Computed values

At the GGA-PBE level, GaNbCGe (space group P3m1) shows a D(E) averaged from about 0.2 eV below to about 0.2 eV above EF of 0.442 states/eV per atom.
According to PET-OMat-S (machine-learned potential), Mn2FePtZn4 (space group Pmmm) (-1% uniaxial strain along [100]) has a V/N of 14 Å³/atom.
At the GGA-PBE level, fcc Au shows a D(E) averaged from about 0.2 eV below to about 0.2 eV above EF of 0.285 states/eV per atom, a Fermi-surface average of vF of 13.37 10⁵ m/s, an orientationally averaged unscreened plasma frequency of 8.908 eV and a product of resistivity and electron mean free path, averaged over directions of 8.432 10⁻¹⁶ Ω m². As measured, it has a plasma energy of 9 eV (Drude, interband term separate).
At the PBE+D3(BJ) level, orthorhombic W₂Se₃Te (space group Pmn2₁) shows a formation energy per atom of -0.4 eV per atom.